Computed values

Q: What does r2SCAN+rVV10 give for LiMg₃HgAuAl₂O₈ (P2/m)?
A: The calculated density is 6.74 g/cm3, the ΔE vs. competing phases is 14 meV/atom and the cohesive energy is 5.10 eV atom⁻¹.

Task: estimate the DFT (r2SCAN) result for Tm₂Re₃Os (P6₃/mmc).
Answer: calculated density 16.80 g/cm3, ΔE vs. competing phases -9 meV/atom and electronic DOS g(E_F) 0.90 per eV per atom

Q: What does DFT (r2SCAN) give for La₄Ga₆O₁₅ (Cm)?
A: The calculated density is 5.98 g/cm3, the ΔE vs. competing phases is 17 meV/atom and the cohesive energy is 5.79 eV atom⁻¹.

Q: What does DFT (r2SCAN) give for Ti₄V₅MnFe₁₄Si₈ (F4̄3m)?
A: The calculated density is 6.93 g/cm3, the ΔE vs. competing phases is 51 meV/atom, the cohesive energy is 5.04 eV atom⁻¹ and the electronic DOS g(E_F) is 0.21 per eV per atom.